Computed values

With DFT-r2SCAN, we obtain for interstitial hydrogen (H$_{\mathrm{i}}$) in alpha-aluminum(III) oxide in R$\bar{3}$c (net spin 0 μB at charge +1 and 1 μB at charge 0) (remark: one charge is never the lowest (negative U); one vibration describes it poorly; from an extrapolated curve; such values missed their lab check) a Huang–Rhys factor for lattice relaxation after the charge-state change +1 → 0, evaluated in charge state 0 of 56.